DFT results

Q: What does OFR2 give for neutral interstitial antimony (Sbᵢ) in Sb₄Se₃ (R-3m, rhombohedral) (antimony-rich, 28 atoms/cell) (remark: doubtful: it includes the strain energy of another functional's geometry)?
A: The ΔEf is 2.01 eV.

Q: What does HSE06 give for a neutral indium vacancy (VIn) (site 8 of 8) in ordered InP₀.₃₇₅Sb₀.₆₂₅ (R3m, rhombohedral) (48-atom supercell, referenced to the pure elements) (remark: doubtful: it includes the strain energy of another functional's geometry)?
A: The ΔEf is 3.32 eV.